First-principles data

AgNb2PS10 [C2/c], (100) surface, ending in S over Ag / r2SCAN+rVV10 / computed surface gap: 1.55 eV
monoclinic Y2O2(O2) [C2/m], (001) facet, O termination above Y / DFT-r2SCAN / computed surface gap: 4.36 eV
orthorhombic Ba3P2O [Pbam], (010) facet, Ba termination above O / r2SCAN+rVV10 (remark: The ionisation energy lies outside the usual range, so it may be wrong) / computed surface gap: 0.19 eV
orthorhombic LaZr2F11 (lanthanum zirconium fluoride) [Ibam], (100) facet, 2 F termination above ZrF / DFT-r2SCAN / computed surface gap: 6.23 eV
Y4Al2O9 [P21/c], (20-1) surface, ending in half a plane of AlO2 over half a plane of Y4O5, half a plane of AlO2 and AlO2 / DFT-r2SCAN / computed surface gap: 3.45 eV
monoclinic YOF [P2_1/c], (111) facet, F termination above O / DFT-r2SCAN / computed surface gap: 5.02 eV
K4Ru(NO2)6 [R-3], (10-11) surface, ending in O over KO / DFT-r2SCAN / computed surface gap: 2.66 eV
tetragonal Zr3Pd4Bi2Sb2 (zirconium palladium bismuth antimonide) [I-42m], (100) facet, 2 Pd termination above Zr3Bi2Sb2 / DFT-r2SCAN / computed surface gap: 0.18 eV
InGaAs2 [I-42d], (110) surface, ending in As over InGa / r2SCAN+rVV10 / computed surface gap: 0.51 eV
cubic InGa3Sb4 (indium gallium antimonide) [P-43m], (100) facet, a half-occupied layer of Ga termination above 2 Sb / r2SCAN+rVV10 / computed surface gap: 0.19 eV
rhombohedral Ca2SeS [R-3m], (21-34) facet, Ca2SeS termination above Ca2SeS / DFT-r2SCAN / computed surface gap: 2.55 eV
orthorhombic YFeO3, (121) facet, O termination above 2 O, O and O / r2SCAN+U / computed surface gap: 2.18 eV
orthorhombic Li5NBr2 [Immm], (001) facet, Br termination above 2 Li / DFT-r2SCAN / computed surface gap: 2.73 eV
ThCr2Si2-type BaZn2P2, (101) facet, P termination above Zn / DFT-r2SCAN / computed surface gap: 0.14 eV
Er3CuSiS7 [P63], (11-20) surface, ending in Er (out of ErS) over Er, S (out of ErS) and 2 S / DFT-r2SCAN (remark: 4f levels left out) / computed surface gap: 1.46 eV
KMnO4 [Pnma], (001) surface, ending in O over O and K / DFT-r2SCAN / computed surface gap: 2.26 eV
monoclinic La2TiVO6 (lanthanum titanium vanadium oxide) [P2_1/c], (010) facet, O termination above O and La / r2SCAN+U / computed surface gap: 1.03 eV
rhombohedral Ho7PtI12 (holmium platinum iodide) [R-3], (11-20) facet, I termination above I / r2SCAN+rVV10 (remark: 4f levels left out) / computed surface gap: 0.21 eV
Mg2HgZnSe4 [I-42m], (102) surface, ending in Mg2HgZnSe4 over Mg2HgZnSe4 / r2SCAN+rVV10 / computed surface gap: 1.62 eV
β-B2O3 [Cmc21], (100) surface, ending in O over B / DFT-r2SCAN / computed surface gap: 8.10 eV
triclinic KSb2Se4 [P-1], (10-1) facet, K termination above Se / r2SCAN+rVV10 / computed surface gap: 1.24 eV
triclinic VO(S2O7)(SO4) [P-1], (010) facet, O termination above 4 O / r2SCAN+rVV10 / computed surface gap: 0.23 eV
orthorhombic HfZrO4 (hafnium zirconium oxide) [Cmmm], (010) facet, O termination above HfZrO2 / DFT-r2SCAN / computed surface gap: 3.93 eV
Sr3ZnPtO6 [R-3c], (11-20) surface, ending in 2 Sr over 2 O / DFT-r2SCAN / computed surface gap: 2.36 eV
CuSi2P3 [Cc], (010) surface, ending in CuSiP2 over Si2P2 / DFT-r2SCAN / computed surface gap: 0.09 eV
CdI2-type SnSe2, (01-13) facet, Se termination above Sn / r2SCAN+rVV10 / computed surface gap: 0.90 eV
tetragonal Ti-Pt-Ga-Bi compound Ti2Pt2GaBi [I-42d], (101) facet, a half-occupied layer of Pt termination above TiBi / DFT-r2SCAN / computed surface gap: 0.17 eV
rutile-type NiF2, (101) facet, F termination above Ni / r2SCAN+U / computed surface gap: 4.34 eV
orthorhombic Ca3Ga4O9 (calcium gallium oxide) [Cmm2], (110) facet, a half-occupied layer of O termination above Ga / DFT-r2SCAN / computed surface gap: 2.49 eV
orthorhombic LiCa2InGe2 (lithium calcium indium germanide) [Pnma], (100) facet, Li (out of LiCa) termination above Ca (out of LiCa) and CaIn / DFT-r2SCAN / computed surface gap: 0.00 eV
monoclinic K3Co2F7 (potassium cobalt fluoride) [C2], (100) facet, F termination above K / r2SCAN+U / computed surface gap: 3.91 eV
La4Cu3MoO12 [P21/m], (001) surface, ending in O over La2MoO5 / DFT-r2SCAN / computed surface gap: 0.94 eV